DFT results

* non-crystalline SiO₂ carrying 4.1 OH per nm² of surface, C atom (in C4H11O3Si; bonded to 2 H, O and C; one of 2 alike) of the adsorbed product of the step O-Si(OEt)3* + H2O → O-Si(OH)(OEt)2* + EtOH (earlier: Si(OEt)4 binds at O-H and loses OEt as EtOH), areal coverage of 0.69 per square nanometer: HSE06 ΔSCF on r2SCAN+rVV10 geometries (remark: its lab check passed, but had no case like this; one small patch, and a learned potential made the glass; the surface is metastable, as it has a lower form; the product may have lower forms) C 1s XPS binding energy referred to the vacuum level of the surface before adsorption and calibrated to a single measured peak 292.19 eV